crystal; system; method; carbon-13 contact hyperfine coupling [MHz]; ¹³C anisotropic hyperfine parameter b (A∥ = a + 2b) [MHz]; Voronoi atomic spin population ρ [electrons]
4H-SiC; Hg at the Si position (Hg_{Si}), 4H polytype, charge +1, spin 3/2, on the hexagonal site of Si, about C3v symmetry, nucleus: C with 4 Si at 1.88 to 1.89 Å, 2.88 Å from the atom with the most spin, mean of 6 alike; PBEsol on HSE06 geometries; 2.71; 1.55; 0.045